Calculated properties

Within DFT-r2SCAN, Ta4Nb3W (P4/mmm) (uniaxial strain ∥ [100]: +0.8%) is found to have a c-axis length of 13.15 Å, a density of 13.86 g cm⁻³, a mean nearest-neighbor separation of 2.834 Å, a shortest W–neighbor distance in the first coordination shell of 2.807 Å, a longest W–X distance (X = first-shell neighbor) of 2.807 Å and a mean strain normal to the load axis of -0.293 %.

Within DFT-r2SCAN, Sc5Sb4Se (I4/m) (+0.75% uniaxial strain along [100]) is found to have a c-axis length of 5.823 Å, a density of 5.328 g cm⁻³, a mean nearest-neighbor separation of 2.873 Å, a shortest Sc–neighbor distance in the first coordination shell of 2.834 Å, a longest Sc–X distance (X = first-shell neighbor) of 2.952 Å and a mean strain normal to the load axis of -0.152 %.